compound; system; method; remark; result
interstitial O near the interface of HfO2/SiO2 on Si(110); 0.7 Å into the amorphous SiO2 from interface 1, the upper (110) face of Si against SiO2, bonded to 2 Si at charge 0, bonded to 2 Si at charge -2, Fermi level at the VBM of Si, against O2 molecules; HISS; "one site in one model; its rebonding leaves an atom further out short of a bond; its depth differs with its charge; not checked against measurements"; "formation energy (charge -1) 0.35 eV; formation energy (charge -2) 1.73 eV"
amorphous InGaZnO4 surface carrying 6.9 × 10¹⁴ OH/cm²; band of the O-H stretch of OH bonded to Ga and In (one mode per cell) at the reacting site before the step O-H* + O-HfCl3* → (O)2HfCl2* + HCl (earlier: HfCl4 binds at O-H and loses Cl as HCl), 1.2 nm² surface cell; rev-vdW-DF2; one small patch, and a learned potential made the glass; mean length of the stretching bonds 0.975 Å